First-principles data

- Ti₂Nb₂In(010) [C2/m], 11.1 Å thick: DFT (r2SCAN) WF 4.15 eV
- Ru₂Ni₃Al₃Si₂ [Amm2]: MACE-MPA-0 (machine-learned potential) VRH shear modulus G 83.03 GPa, E_Hill 219.5 GPa, max. Γ phonon freq. (computed cell) 374.0 cm⁻¹, ν (Hill average) 0.322, polycrystalline P-wave velocity 6.724 km/s, polycrystalline shear wave velocity 3.445 km/s